{"compound": "P vacancy near the interface between Al2O3 and In-terminated InP(001)", "system": "8.0 Å into the InP from interface 1, the upper cation-terminated (001) face of InP against Al2O3, at a site bonded to 4 In", "method": "TASK", "remark": "one site in one model; a metastable level in HSE06; the same calculation in HSE06 missed its lab check", "transition level above valence band of InP (+1/0) [eV]": 0.83, "transition level above valence band of InP (0/-1) [eV]": 0.69}